GaAl2P3 (No. 156), temperature: 300
functional: Boltzmann equation in PET-MAD, on a structure that the potential relaxed and DFT didn't
coherence fraction κC/κL at 300 K (MLIP, BTE): 0.44 %
four-phonon scattering rate normalized to the total rate for heat-carrying phonons at 300 K (BTE with MLP force constants): 7.6 %
Λ50 at 300 K (phonon BTE, MLIP): 219.7 nm
BTE-calculated a-axis lattice thermal conductivity κL at T = 300 K using a machine learning potential (MLP): 56.13 W/mK
κL along b at 300 K (BTE, MLIP): 56.13 W/mK
c-axis phonon thermal conductivity κph at T = 300 K (Boltzmann transport equation, MLFF): 35.91 W/mK

beta-distrontium silicate (No. 14), temperature: 300
functional: Boltzmann equation in PET-MAD, on a structure that the potential relaxed and DFT didn't
coherence fraction κC/κL at 300 K (MLIP, BTE): 28.42 %
four-phonon scattering rate normalized to the total rate for heat-carrying phonons at 300 K (BTE with MLP force constants): 10.5 %
Λ50 at 300 K (phonon BTE, MLIP): 9.5 nm
BTE-calculated a-axis lattice thermal conductivity κL at T = 300 K using a machine learning potential (MLP): 1.51 W/mK
κL along b at 300 K (BTE, MLIP): 2.13 W/mK
c-axis phonon thermal conductivity κph at T = 300 K (Boltzmann transport equation, MLFF): 1.26 W/mK

AgPtO2 (No. 10), temperature: 300
functional: Boltzmann equation in PET-OMAD, on a structure that the potential relaxed and DFT didn't
coherence fraction κC/κL at 300 K (MLIP, BTE): 2.16 %
four-phonon scattering rate normalized to the total rate for heat-carrying phonons at 300 K (BTE with MLP force constants): 15.4 %
Λ50 at 300 K (phonon BTE, MLIP): 13.2 nm
BTE-calculated a-axis lattice thermal conductivity κL at T = 300 K using a machine learning potential (MLP): 2.89 W/mK
κL along b at 300 K (BTE, MLIP): 12.89 W/mK
c-axis phonon thermal conductivity κph at T = 300 K (Boltzmann transport equation, MLFF): 6.20 W/mK

Zn3BeS4 (No. 121), temperature: 300
functional: Boltzmann equation in PET-MAD, on a structure that the potential relaxed and DFT didn't
coherence fraction κC/κL at 300 K (MLIP, BTE): 0.44 %
four-phonon scattering rate normalized to the total rate for heat-carrying phonons at 300 K (BTE with MLP force constants): 9.4 %
Λ50 at 300 K (phonon BTE, MLIP): 220.1 nm
BTE-calculated a-axis lattice thermal conductivity κL at T = 300 K using a machine learning potential (MLP): 19.07 W/mK
κL along b at 300 K (BTE, MLIP): 19.07 W/mK
c-axis phonon thermal conductivity κph at T = 300 K (Boltzmann transport equation, MLFF): 17.51 W/mK

Ca4ZnO5 (No. 166), temperature: 300
functional: Boltzmann equation in PET-MAD, on a structure that the potential relaxed and DFT didn't
coherence fraction κC/κL at 300 K (MLIP, BTE): 25.00 %
four-phonon scattering rate normalized to the total rate for heat-carrying phonons at 300 K (BTE with MLP force constants): 18.0 %
Λ50 at 300 K (phonon BTE, MLIP): 2.0 nm
BTE-calculated a-axis lattice thermal conductivity κL at T = 300 K using a machine learning potential (MLP): 3.29 W/mK
κL along b at 300 K (BTE, MLIP): 3.29 W/mK
c-axis phonon thermal conductivity κph at T = 300 K (Boltzmann transport equation, MLFF): 1.60 W/mK

Li4SrCa2Si2N6 (No. 12), temperature: 300
functional: Boltzmann equation in PET-MAD, on a structure that the potential relaxed and DFT didn't
coherence fraction κC/κL at 300 K (MLIP, BTE): 13.00 %
four-phonon scattering rate normalized to the total rate for heat-carrying phonons at 300 K (BTE with MLP force constants): 7.0 %
Λ50 at 300 K (phonon BTE, MLIP): 10.7 nm
BTE-calculated a-axis lattice thermal conductivity κL at T = 300 K using a machine learning potential (MLP): 3.53 W/mK
κL along b at 300 K (BTE, MLIP): 2.72 W/mK
c-axis phonon thermal conductivity κph at T = 300 K (Boltzmann transport equation, MLFF): 3.64 W/mK

SrZn2P2 (No. 164), temperature: 300, grain: 20
functional: Boltzmann equation in PET-MAD, on a structure that the potential relaxed and DFT didn't
coherence fraction κC/κL at 300 K (MLIP, BTE): 1.30 %
four-phonon scattering rate normalized to the total rate for heat-carrying phonons at 300 K (BTE with MLP force constants): 13.2 %
Λ50 at 300 K (phonon BTE, MLIP): 49.4 nm
BTE-calculated a-axis lattice thermal conductivity κL at T = 300 K using a machine learning potential (MLP): 9.78 W/mK
κL along b at 300 K (BTE, MLIP): 9.78 W/mK
c-axis phonon thermal conductivity κph at T = 300 K (Boltzmann transport equation, MLFF): 7.51 W/mK